Simulation summary

PBE+D4 run on GaIn3Se3S (space group P3m1), -1.5% (0001) biaxial strain finished: electron band mass = 0.11 m_0
revPBE run on Hf4S7Se (space group P3m1), -1.5% (0001) biaxial strain finished: electron band mass = 0.46 m_0
DFT-LDA run on Ca2Mg4SbBi3 (space group Cm) (remark: doubtful) finished: electron band mass = 0.27 m_0
DFT (PBE) run on LuLaO3 (space group P2_1/m) finished: electron band mass = 1.50 m_0
SCAN run on TiZrPb2O6 (space group P4mm), -3% [110] uniaxial strain (remark: doubtful: it relaxed to a cell whose proportions differ from the given one's by over 8%) finished: electron band mass = 0.83 m_0
DFT (PBEsol) run on Sn3SiO8 (space group R-3), +0.5% (0001) biaxial strain finished: electron band mass = 0.17 m_0
DFT (PBEsol) run on Sn3Se4S2, sheet, +2% uniaxial strain in its plane, at right angles to a shortest lattice vector finished: electron band mass = 0.33 m_0
r2SCAN meta-GGA run on Ti3SrBa2O9 (space group Cm), -1% (001) biaxial strain finished: electron band mass = 0.77 m_0
DFT (PBE) run on Zn4CdS5 (space group I-4m2) finished: electron band mass = 0.16 m_0
DFT-LDA run on GaInS2 (space group P-6m2) finished: electron band mass = 0.15 m_0
r2SCAN meta-GGA run on Mo2ScCsO8 (space group P-3m1), -0.5% [1-100] uniaxial strain finished: electron band mass = 1.16 m_0
PBEsol+D3(BJ) run on LiC (space group Immm), +1% (010) biaxial strain finished: electron band mass = 0.54 m_0
DFT (PBEsol) run on Sn2Mg5O7 (space group C2/m) finished: electron band mass = 0.39 m_0
GLLB-SC run on double perovskite InNaCs2Cl6, -0.8% (001) biaxial strain finished: electron band mass = 0.56 m_0
DFT (PBEsol) run on TiSiC2 (space group P3m1) finished: electron band mass = 0.89 m_0
DFT (PBE) run on PbCaTe2 (space group P4/mmm) finished: electron band mass = 0.14 m_0
PBEsol+SOC run on Sn2LaKO6 (space group P4/mmm), +1% (110) biaxial strain finished: electron band mass = 0.20 m_0
DFT (PBEsol) run on Zr3Cl4F2, free-standing 2D crystal, uniaxial ΔL/L0 = -0.75% along the in-plane direction orthogonal to a shortest lattice vector (remark: doubtful) finished: electron band mass = 1.10 m_0
DFT (PBE) run on AlGaCu2O4 (space group P-3m1) finished: electron band mass = 0.52 m_0
DFT (PBEsol) run on WSSe, free-standing 2D crystal, under an in-plane biaxial strain of +1.6% finished: electron band mass = 0.34 m_0
GFN1-xTB (tight binding) run on GeSi5N8 (space group Pm) finished: electron band mass = 0.88 m_0
PBE+D3(BJ) run on Rb2SeCl3I3 (space group R3m), external pressure of 4 GPa (remark: doubtful) finished: electron band mass = 0.24 m_0
DFT-LDA run on Ge4SSeTe2, free-standing 2D crystal, under an in-plane biaxial strain of +3% finished: electron band mass = 0.24 m_0
DFT (PBE) run on WZrO5 (space group I4mm) (remark: doubtful) finished: electron band mass = 0.44 m_0
DFT (PBEsol) run on zircon-type ScPO4, -0.75% [110] uniaxial strain (remark: doubtful) finished: electron band mass = 2.28 m_0
PBE+D3 run on CuLi2TeS3I (space group Cm), +2% (010) biaxial strain finished: electron band mass = 0.41 m_0
SCAN run on Mg2ZnO3 (space group P-3m1), +1% biaxial strain in the (11-20) plane, other dimensions held finished: electron band mass = 0.32 m_0
SCAN run on Al3P2As (space group P3m1), +1.6% biaxial strain in the (0001) plane finished: electron band mass = 0.33 m_0
r2SCAN+rVV10 run on HfY2GeO7 (space group Cm), external pressure of 10 GPa finished: electron band mass = 0.60 m_0
r2SCAN meta-GGA run on Ge2Sc2SeTe4 (space group Cm) (remark: doubtful) finished: electron band mass = 0.83 m_0
DFT (PBE) run on SnBi2CaO6 (space group R-3), +1.5% (0001) biaxial strain (remark: doubtful) finished: electron band mass = 0.74 m_0
revPBE run on 4H-SiC (space group P63mc), +1% biaxial strain in the (0001) plane finished: electron band mass = 0.35 m_0 [experimental value: unstrained SiC (4H, P63mc): electron mass = 0.36 m_e (300 K)]